When As$_{16}$Te$_{84}$ glass is calculated with r2SCAN+rVV10 (remark: a learned potential made the glass), the mass density is 5.627 g/cm³, the Young's modulus is 18.0 GPa, the mean coordination is 2.35, the mean bond distance is 2.777 Å and the formation energy is 0.126 eV per atom.
When Sr$_{0.45}$Al$_{0.405}$Y$_{0.08}$Si$_{0.065}$O$_{1.308}$ glass is calculated with a learned potential, the mass density is 3.801 g/cm³, the number of atoms per unit volume is 65.84 atoms/nm³ and the ⟨CN_cation⟩ is 5.318.
When Ge$_{21}$Se$_{29}$Te$_{50}$ glass is calculated with r2SCAN+rVV10 (remark: a learned potential made the glass), the mass density is 4.989 g/cm³, the Young's modulus is 16.7 GPa, the mean coordination is 2.48, the mean bond distance is 2.571 Å and the formation energy is -0.0280 eV per atom.
When Ge$_{20}$Sb$_{26}$Se$_{54}$ glass is calculated with r2SCAN+rVV10 (remark: a learned potential made the glass), the mass density is 4.989 g/cm³, the Young's modulus is 22.0 GPa, the mean coordination is 2.71, the mean bond distance is 2.560 Å and the formation energy is -0.150 eV per atom.
When B$_{17}$C$_9$Co$_8$Fe$_{66}$ glass is calculated with r2SCAN (remark: a learned potential made the glass), the mass density is 7.331 g/cm³, the mean coordination is 11.7, the mean bond distance is 2.429 Å and the formation energy is 0.0884 eV per atom.
We ran r2SCAN on B$_{28}$Mo$_{72}$ glass (remark: a learned potential made the glass) and found that its mass density is 9.061 g/cm³, its mean coordination is 12.1, its mean bond distance is 2.673 Å and its formation energy is 0.0125 eV per atom.
When Ca$_{0.7}$Zr$_{0.3}$ glass is calculated with r2SCAN (remark: a learned potential made the glass), the mass density is 2.479 g/cm³, the mean coordination is 12.2, the mean bond distance is 3.722 Å and the formation energy is 0.192 eV per atom.
When B$_{28}$Fe$_{72}$ glass is calculated with r2SCAN (remark: a learned potential made the glass), the mass density is 7.183 g/cm³, the mean coordination is 12.0, the mean bond distance is 2.421 Å and the formation energy is -0.0142 eV per atom.